Calculated properties

bromellite (BeO), Cl<sub>O</sub>, q = +1 by HSE -> on-site force constant of Cl (softest direction) 18.1 eV/Å², on-site force constant of Cl (intermediate direction) 18.7 eV/Å², on-site force constant of Cl (stiffest direction) 18.7 eV/Å²
bixbyite In<sub>2</sub>O<sub>3</sub> (space group Ia-3), Cl<sub>O</sub>, q = +1 by HSE -> on-site force constant of Cl (softest direction) 5.8 eV/Å², on-site force constant of Cl (intermediate direction) 6.9 eV/Å², on-site force constant of Cl (stiffest direction) 17.7 eV/Å²